First-principles data

r2SCAN + SOC run on ruthenium tetracarbonyl (No. 72), mobile electrons finished: Seebeck coefficient at 300 K (doping 1e+18 per cm³) = -770 μV/K, Seebeck coefficient at 300 K (doping 1e+19 per cm³) = -572 μV/K, Seebeck coefficient at 300 K (doping 1e+20 per cm³) = -374 μV/K, Seebeck coefficient at 300 K (doping 1e+21 per cm³) = -181 μV/K
HSE06 + SOC run on Rb2ScSi4O10F (No. 87), holes finished: Seebeck coefficient at 300 K (doping 1e+18 per cm³) = 696 μV/K, Seebeck coefficient at 300 K (doping 1e+19 per cm³) = 498 μV/K, Seebeck coefficient at 300 K (doping 1e+20 per cm³) = 301 μV/K, Seebeck coefficient at 300 K (doping 1e+21 per cm³) = 115 μV/K
r2SCAN + SOC run on BaMg(SO4)2 (No. 148), holes (remark: The holes are so heavy that they may hop rather than move in bands, which the calculation assumes) finished: Seebeck coefficient at 300 K (doping 1e+18 per cm³) = 735 μV/K, Seebeck coefficient at 300 K (doping 1e+19 per cm³) = 537 μV/K, Seebeck coefficient at 300 K (doping 1e+20 per cm³) = 342 μV/K, Seebeck coefficient at 300 K (doping 1e+21 per cm³) = 162 μV/K
r2SCAN + SOC run on Ag2CuSbS4 (No. 121), mobile electrons (remark: The undoped crystal's own electrons and holes change the coefficient by 10 μV/K or more up to 10¹⁸ per cm³ at 300 K, up to 10¹⁹ at 600 K and up to 10²⁰ at 900 K, and the second set's often at heavier doping and lower temperature too. Those values hang on the gap, and on giving electrons and holes the same relaxation time. r2SCAN usually makes a gap too narrow. HSE06 gives these bands a gap of 0.68 eV) finished: Seebeck coefficient at 300 K (doping 1e+18 per cm³) = -81 μV/K, Seebeck coefficient at 300 K (doping 1e+19 per cm³) = -75 μV/K, Seebeck coefficient at 300 K (doping 1e+20 per cm³) = -73 μV/K
HSE06 + SOC run on cubic Sr2ZnMoO6, mobile electrons finished: Seebeck coefficient at 300 K (doping 1e+18 per cm³) = -674 μV/K, Seebeck coefficient at 300 K (doping 1e+19 per cm³) = -476 μV/K, Seebeck coefficient at 300 K (doping 1e+20 per cm³) = -282 μV/K, Seebeck coefficient at 300 K (doping 1e+21 per cm³) = -114 μV/K
HSE06 + SOC run on Ba2WS5 (I4mm), holes finished: Seebeck coefficient at 300 K (doping 1e+18 per cm³) = 483 μV/K, Seebeck coefficient at 300 K (doping 1e+19 per cm³) = 289 μV/K, Seebeck coefficient at 300 K (doping 1e+20 per cm³) = 122 μV/K, Seebeck coefficient at 300 K (doping 1e+21 per cm³) = 46 μV/K
HSE06 + SOC run on BaBi2O5 (Cmcm), holes finished: Seebeck coefficient at 300 K (doping 1e+18 per cm³) = -5 μV/K, Seebeck coefficient at 300 K (doping 1e+19 per cm³) = 29 μV/K, Seebeck coefficient at 300 K (doping 1e+20 per cm³) = 101 μV/K, Seebeck coefficient at 300 K (doping 1e+21 per cm³) = 42 μV/K
r2SCAN + SOC run on zircon-type samarium orthovanadate, mobile electrons finished: Seebeck coefficient at 300 K (doping 1e+18 per cm³) = -510 μV/K, Seebeck coefficient at 300 K (doping 1e+19 per cm³) = -314 μV/K, Seebeck coefficient at 300 K (doping 1e+20 per cm³) = -136 μV/K, Seebeck coefficient at 300 K (doping 1e+21 per cm³) = -36 μV/K
r2SCAN + SOC run on ZnAlAsSe (R3m), electrons finished: Seebeck coefficient at 300 K (doping 1e+18 per cm³) = -250 μV/K, Seebeck coefficient at 300 K (doping 1e+19 per cm³) = -92 μV/K, Seebeck coefficient at 300 K (doping 1e+20 per cm³) = -42 μV/K
HSE06 + SOC run on cubic double perovskite Sr2MgTeO6 (Fm-3m), electrons finished: Seebeck coefficient at 300 K (doping 1e+18 per cm³) = -370 μV/K, Seebeck coefficient at 300 K (doping 1e+19 per cm³) = -183 μV/K, Seebeck coefficient at 300 K (doping 1e+20 per cm³) = -54 μV/K
r2SCAN + SOC run on apatite-type Sr5(AsO4)3F, mobile electrons finished: Seebeck coefficient at 300 K (doping 1e+18 per cm³) = -395 μV/K, Seebeck coefficient at 300 K (doping 1e+19 per cm³) = -205 μV/K, Seebeck coefficient at 300 K (doping 1e+20 per cm³) = -63 μV/K
r2SCAN + SOC run on antimony selenide iodide (No. 62), holes (remark: The undoped crystal's own electrons and holes change the coefficient by 10 μV/K or more up to 10¹⁸ per cm³ at 900 K, and the second set's often at heavier doping and lower temperature too. Those values hang on the gap, and on giving electrons and holes the same relaxation time. r2SCAN usually makes a gap too narrow. HSE06 gives these bands a gap of 1.81 eV) finished: Seebeck coefficient at 300 K (doping 1e+18 per cm³) = 689 μV/K, Seebeck coefficient at 300 K (doping 1e+19 per cm³) = 491 μV/K, Seebeck coefficient at 300 K (doping 1e+20 per cm³) = 294 μV/K, Seebeck coefficient at 300 K (doping 1e+21 per cm³) = 106 μV/K
HSE06 + SOC run on ZnAl4O7 (No. 15), mobile electrons finished: Seebeck coefficient at 300 K (doping 1e+18 per cm³) = -380 μV/K, Seebeck coefficient at 300 K (doping 1e+19 per cm³) = -191 μV/K, Seebeck coefficient at 300 K (doping 1e+20 per cm³) = -57 μV/K
HSE06 + SOC run on dilithium naphthalenedicarboxylate (No. 14), mobile electrons finished: Seebeck coefficient at 300 K (doping 1e+18 per cm³) = -689 μV/K, Seebeck coefficient at 300 K (doping 1e+19 per cm³) = -490 μV/K, Seebeck coefficient at 300 K (doping 1e+20 per cm³) = -293 μV/K, Seebeck coefficient at 300 K (doping 1e+21 per cm³) = -105 μV/K
r2SCAN + SOC run on bismuth indate (No. 62), mobile electrons finished: Seebeck coefficient at 300 K (doping 1e+18 per cm³) = -537 μV/K, Seebeck coefficient at 300 K (doping 1e+19 per cm³) = -341 μV/K, Seebeck coefficient at 300 K (doping 1e+20 per cm³) = -167 μV/K, Seebeck coefficient at 300 K (doping 1e+21 per cm³) = -70 μV/K
r2SCAN + SOC run on InGaAl2O6 (No. 15), mobile electrons finished: Seebeck coefficient at 300 K (doping 1e+18 per cm³) = -359 μV/K, Seebeck coefficient at 300 K (doping 1e+19 per cm³) = -174 μV/K, Seebeck coefficient at 300 K (doping 1e+20 per cm³) = -50 μV/K